DFT results

Sc2NiAs (scandium nickel arsenide) (Fm-3m) by r²SCAN -> largest atomic moment 0.09 μB, magnetisation 0.05 T, size of the spin polarisation at Fermi level 40 %, lead of parallel spins over the best other order 0.0 meV per magnetic atom
Li3Mo2N4 (R-3m) by r²SCAN -> energy of formation -0.75 eV per atom
chalcopyrite AlCuSe2 by r²SCAN -> energy of formation -0.76 eV per atom
ilmenite-type MnGeO3, start: HSE06 by G₀W₀@HSE06 -> band gap by G0W0 from HSE06 4.70 eV, least direct gap within one spin by G0W0 from HSE06 4.81 eV, splitting of the conduction edge between the spins by G0W0 from HSE06 0.00 eV, splitting of the valence edge between the spins by G0W0 from HSE06 0.00 eV